Computed values

[RPBE//r²SCAN+rVV10] α-cristobalite SiO₂(101) surface with 4.9 single silanol groups/nm², reaction O-SiHMe2* + NH3 → O-SiMe2(NH2)* + H2 (co-reactant's ligand exchange; following O-H* + SiH2Me2 → O-SiHMe2* + H2; the grafted Si is bonded to one O of the surface), cell area 1.63 nm² (remark: r2SCAN+rVV10 missed its lab check on barriers): activation energy from the adsorbed state = 1.56 eV, E(TS) − E(separated reactants) = 1.22 eV, reverse barrier height measured from the adsorbed product state = 1.82 eV
[RPBE//r²SCAN+rVV10] Si(111) surface with each topmost Si atom capped by a single OH, etch step (*Si)3Si(OH) + H2O(g) → (*Si)2Si(OH)2 + *SiH (H2O breaking the Si-Si back bond), cell area 1.15 nm² (remark: r2SCAN+rVV10 missed its lab check on barriers): activation energy from the adsorbed state = 2.20 eV, ΔE‡ measured from the separated reactants = 1.82 eV, reverse barrier = 1.48 eV